DFT (LDA) gives gadolinium oxyfluoride (GdOF) in P4/nmm, #129 a theoretical E_gap of 2.21 eV.
PBEsol+DMFT gives SrMgMnPt2 in I-4m2 (remark: not the ground state) a theoretical E_gap of 0.00 eV.
SCAN+rVV10 predicts that Ta4Mo3 in P6/mmm (on the lattice of Ta4Cr3) has a theoretical E_gap of 0.00 eV.
GW (G0W0 from PBEsol) predicts that InAgGeTe3S in P1, #1 has a theoretical E_gap of 1.44 eV.
HISS predicts that ordered HgS0.8Se0.2 in I4/mmm, #139 (keeping the Pb5S4Se lattice) has a theoretical E_gap of 0.00 eV.
MS-PBEl gives Ta4C3Si in Pmm2, #25 a theoretical E_gap of 0.00 eV.
DFT-HSE06 gives Ta4ON in I-4m2 a theoretical E_gap of 0.00 eV.
DFT (LDA) gives MgZnS2 in R-3m a theoretical E_gap of 1.84 eV.